{"compound": "NiIrP", "space_group": "Pnma", "method": "r²SCAN", "formation energy from the elements [eV atom⁻¹]": -0.39}
{"compound": "Ta3VSe6", "space_group": "P6322", "method": "r²SCAN+rVV10", "formation energy from the elements [eV atom⁻¹]": -1.02}